DFT results

At the DFT-PBEsol level, a neutral Br-on-Mo antisite in Mo3S3Br (R-3) (28-atom cell, from the pure elements) shows an energy of formation of 4.42 eV. According to r2SCAN+SOC, Zr at the Pt position (Zr_Pt) in Cu3Au-type Cu₃Pt (1 in 8) has a density of electronic states g(E) within roughly 0.4 eV on either side of the Fermi level of 0.410 states/eV per atom. At the DFT-r2SCAN level, As at the O position (As_O) in ZnO (zinc monoxide) (F-43m) (1 in 16) (remark: doubtful) shows a substitution energy of 5.45 eV. According to PET-OMat-S (machine-learned potential), Au₆Ca₃Ge₄Si₂ (Fmm2) has a GH of 16.07 GPa, a Young's modulus (Voigt–Reuss–Hill average) of 44.98 GPa, a maximum zone-centre vibrational frequency of the computational cell of 343.4 1/cm, an energy of mixing ΔE_mix (reference states: CaAu₂Ge₂ and CaAu₂Si₂, both in space group I4/mmm) of -1.696 meV/atom, a Hill-averaged Poisson ratio of 0.400 and a longitudinal sound velocity vl (polycrystalline) of 3.299 km/s. At the DFT-PBEsol level, Au₁₉Sn₄W (R3) shows a density of electronic states g(E) within roughly 0.4 eV on either side of the Fermi level of 0.388 states/eV per atom. At the DFT-r2SCAN level, Na₄O₅U (I4/m) shows a calculated band gap of 2.40 eV. At the DFT-HSE06 level, the (110) face of CMo₂N₃Nb₂ (P2/m) (5.1 Å film) shows a density of electronic states g(E) within roughly 0.2 eV on either side of the Fermi level of 0.420 states/eV per atom. At the DFT-PBEsol level, HfMg₃Pd₆Ti₂ (Cmmm) (remark: doubtful: the cell and its end members may not have kept one structure) shows an energy of mixing ΔE_mix (reference states: MgHfPd₂ and MgTiPd₂, both in space group P4/mmm) of 8.758 meV/atom. At the DFT-PBEsol level, Cr₆PdRh (Pm-3) shows a density of electronic states g(E) within roughly 0.4 eV on either side of the Fermi level of 1.366 states/eV per atom and an energy of mixing ΔE_mix (reference states: Cr₃Rh and Cr₃Pd, both in space group Pm-3n) of 2.200 meV/atom. According to PBEsol+D3(BJ), the (001) face of KCN (potassium cyanide) (Pmmn) (10.5 Å film) has an E_vac − E_CBM of 1.69 eV. According to DFT (LDA), Sr4CuPd3 (Pm) (remark: doubtful: it includes the strain energy of another functional's geometry) has an energy of mixing ΔE_mix (reference states: SrCu and SrPd, both in space group R-3m) of -41.11 meV/atom. According to DFT-HSE06, ScZrNi4Ga2 (Amm2) has a density of electronic states g(E) within roughly 0.4 eV on either side of the Fermi level of 0.486 states/eV per atom. According to HSE06+D3, an isolated sheet of HfSe₃ (hafnium triselenide) (P2₁/m) (2 layers) has an ionisation energy of 5.79 eV. According to DFT-r2SCAN, the (110) face of Ta₃W₅ (P4/mmm) (9.0 Å film) (remark: doubtful) has a density of electronic states g(E) within roughly 0.2 eV on either side of the Fermi level of 0.650 states/eV per atom. According to MACE-MPA-0+D3(BJ) (machine-learned potential), the (100) face of Hg₂O₃Zn (Cmc2₁) (10.5 Å film) has a surface energy γ of 0.57 J m-2. At the PET-OMat-S (machine-learned potential) level, the (10-10) face of ordered Cs₀.₂₅Rb₀.₇₅Au (R-3m) (8.3 Å film) shows a surface energy γ of 0.15 J m-2. At the DFT-PBEsol level, a neutral Zr-on-Hf antisite defect (Zr_Hf) in Co₆Hf₂Si₆Zr (C2/m) (30-atom cell) shows a density of electronic states g(E) within roughly 0.4 eV on either side of the Fermi level of 0.555 states/eV per atom. According to DFT-HSE06, Ti substituting for Ca in Sr5Ca (Pmmn) (1 in 4) (remark: doubtful) has a calculated E_gap (HOMO-LUMO) of 0.045 eV and a total magnetic moment per cell of 2 Bohr magnetons. At the DFT-PBEsol level, the (110) face of CoCuPt₂ (P4/mmm) (7.6 Å film) shows a vacuum work function of 5.22 eV. At the DFT-HSE06 level, the (100) surface of Cs2ZnSnTe4 (I-42m) (18.0 Å film) shows a calculated band gap of 1.90 eV. According to DFT-HSE06, Sn at the Ge position (Sn_Ge) in GeHfPd (P6₃mc) (1 in 12) has a density of electronic states g(E) within roughly 0.4 eV on either side of the Fermi level of 0.204 states/eV per atom. According to DFT (LDA), ordered W₀.₅Mo₀.₅AlN₂ (P3m1) has a calculated E_gap (HOMO-LUMO) of 0.000 eV. At the DFT (LDA) level, a neutral Pd vacancy (site 2 of 2) in ZrPd3 (I4/mmm) (32-atom cell, Zr-rich) (remark: doubtful: it includes the strain energy of another functional's geometry) shows an energy of formation of 1.59 eV. At the DFT (LDA) level, a neutral Se monovacancy (V_Se) (site 5 of 6) in a sheet of SSe₃SnTi (36-atom cell) (remark: doubtful) shows a vacuum work function of 5.83 eV. According to vdW-DF3-opt2, Ge₂Hf₃Ni (Pnma) has a density of electronic states g(E) within roughly 0.4 eV on either side of the Fermi level of 0.589 states/eV per atom. According to DFT-r2SCAN, AlIn5P2As3Sb (Pm) has a calculated density of 5.085 g cm⁻³, a mean nearest-neighbour (NN) spacing of 2.558 angstrom, a length of lattice vector a of 6.007 angstrom, a b-axis lattice constant of 4.261 angstrom, a c-axis lattice parameter of 12.88 angstrom and a β (conventional cell) of 90.03 degrees. According to DFT-r2SCAN, a neutral Te-on-S antisite defect (Te_S) (site 3 of 3) in ordered PdTe₁.₂₅S₀.₇₅ (P3m1) (36-atom cell) has a density of electronic states g(E) within roughly 0.4 eV on either side of the Fermi level of 0.435 states/eV per atom. At the DFT-PBEsol level, a (101) film of CaCl2 (about 14 Å thick, with Br for the outermost Cl) shows a calculated band gap of 4.47 eV. At the DFT-r2SCAN level, C substituting for B in YIr4B4 (P42/n) (1 in 16) shows a substitution energy of 2.28 eV. According to DFT-HSE06, CuIn (P6₃/mmc) (remark: doubtful) has a density of electronic states g(E) within roughly 0.4 eV on either side of the Fermi level of 0.338 states/eV per atom. At the DFT-PBEsol level, Ga₄Ni₈VZr₃ (Pm-3m) shows a density of electronic states g(E) within roughly 0.4 eV on either side of the Fermi level of 0.698 states/eV per atom and an energy of mixing ΔE_mix (reference states: VNi₂Ga and ZrNi₂Ga, both in space group Fm-3m) of -11.45 meV/atom. According to DFT-PBEsol, the (001) face of Ag₂Pd₅ (C2/c) (10.7 Å film) has a vacuum work function of 4.85 eV.